First-principles data

Task: estimate the TASK result for ScLiTe2 (R3m).
Answer: conduction-band effective mass 0.82 m_e

Task: estimate the DFT (r2SCAN) result for tetragonal LaCuGe2Si (I4mm, tetragonal).
Answer: D_calc 6.570 g cm⁻³, mean nearest-neighbour (NN) spacing 2.588 Å, unit-cell edge length a 4.519 Å, length of lattice vector c 9.303 Å and average of the 5 shortest interatomic distances from the Cu site 2.477 Å

Q: What does r2SCANh give for trigonal RbHgBiBr6 (P312, trigonal)?
A: The theoretical electronic band gap is 3.42 eV.

Q: What does DFT-PBEsol give for tetragonal Rh2IrSb (I4/mmm, tetragonal) (at the lattice parameters of Rh2CoSb)?
A: The theoretical electronic band gap is 0.00 eV.